{"formula": "Hf4MoC2N3", "sg": "I4mm, #107", "xc": "r2SCAN", "ΔEf [eV/atom]": -1.43}
{"formula": "HfFeNiSi2", "sg": "Cccm, #66", "xc": "SCAN", "remark": "doubtful: it includes the strain energy of another functional's geometry", "ΔEf [eV/atom]": -0.66}
{"formula": "C3F3BrN2S3", "sg": "P2_1/m, #11", "xc": "r2SCAN+D3(BJ)", "ΔEf [eV/atom]": -0.38}
{"formula": "Fe4Ir2GaSi", "sg": "P-4m2, #115", "xc": "vdW-DF-cx", "remark": "doubtful: it includes the strain energy of another functional's geometry", "ΔEf [eV/atom]": -0.27}
{"formula": "Ti6CrSb2", "sg": "Amm2", "xc": "TM", "remark": "doubtful: it includes the strain energy of another functional's geometry", "ΔEf [eV/atom]": -0.36}
{"formula": "LiScNiSi", "sg": "F-43m, #216", "xc": "SCAN", "ΔEf [eV/atom]": -0.67}
{"formula": "YO2", "sg": "Fm-3m, #225", "xc": "r2SCAN", "ΔEf [eV/atom]": -2.95}
{"formula": "SeS2", "sg": "Pa-3", "xc": "PBEsol+D3(BJ)", "ΔEf [eV/atom]": 0.25}
{"formula": "perovskite MgGeO3", "sg": "Pnma, #62", "xc": "PBEsol", "ΔEf [eV/atom]": -2.18, "observed": "MgGeO3 (phase not stated): formation enthalpy = -1208.3 kJ/mol, or -2.5046 eV/atom (298 K)"}
{"formula": "MnCo2Al2Ga2", "sg": "F222", "xc": "PBEsol", "ΔEf [eV/atom]": -0.35}
{"formula": "Mg2Cd3Hg3Se2Te6", "sg": "P1, #1", "xc": "PBEsol", "ΔEf [eV/atom]": -0.41}
{"formula": "Y2NiZn", "sg": "P21/m", "xc": "MACE-MPA-0 (machine-learned potential)", "ΔEf [eV/atom]": -0.38}
{"formula": "CoPd7Si2", "sg": "I4/mmm, #139", "xc": "MS0", "remark": "doubtful: it includes the strain energy of another functional's geometry", "ΔEf [eV/atom]": -0.49}
{"formula": "MgBe2S3", "sg": "Cc, #9", "xc": "HSE06", "ΔEf [eV/atom]": -1.25}
{"formula": "Mo3S5Se", "sg": "R3, #146", "xc": "rev-vdW-DF2", "ΔEf [eV/atom]": -0.78}
{"formula": "Ag8Cu", "sg": "P-3m1, #164", "xc": "PBEsol", "ΔEf [eV/atom]": 0.03}